First-principles data

Crystal & Symmetry & Functional & Result \\
\hline
AlGa2AsSe3(010) slab & Cm, no. 8 & r²SCAN & VBM depth below vacuum 5.55 eV \\
samarium chromate(V) (SmCrO4) & I41/amd, no. 141 & r²SCAN & bulk elastic modulus 131 GPa \\
Ra3ZnO4 & R-3c & r²SCAN & volume 20.3 Å^3/atom \\
SnHfO4 & Cmmm, no. 65 & Boltzmann equation in r2SCAN & relative coherence contribution to the lattice thermal conductivity at 300 K (BTE, r2SCAN) 1.01 %; κph anisotropy ratio (max/min, 300 K, r2SCAN-BTE) 1.84; smallest eigenvalue of the κL tensor at 300 K (r2SCAN-BTE) 25.41 W/(m K); average phonon broadening relative to mode frequency at 300 K from the BTE with the r2SCAN functional 1.04 %; average lattice thermal conductivity at 300 K (r2SCAN) 33.1 W/(m K) \\